copper gold bromide (CuAuBr₄) [C2/c, No. 15] by HSE06 -> calculated energy band gap 0.78 eV
Na2Cu2NpS4 [C2/m] by HSE06 -> calculated energy band gap 1.40 eV